The recoil ejection of H2O from the surface of α-quartz SiO2(0001) with 9.7 geminal silanols per nm², then modified (added HCl: 4.2 per nm²) (kick along the outward normal to the group H2O as a whole, which has 1 O-Si bond to the surface and whose O lies 3.30 Å below the highest atom, 1.44 nm² cell at 0 K) was studied in r2SCAN, where its r(O–Si) of the bond to the substrate prior to the kick equals 1.69 Å, its ⟨d(O-H)⟩ within the group before the kick equals 1.04 Å, its pre-recoil total Bader charge of the fragment equals -0.11 e, its net Bader charge of the kicked oxygen atom prior to recoil equals -1.48 e and its average net atomic charge (Bader) per Si atom bonded to it before the recoil is applied equals 3.23 e.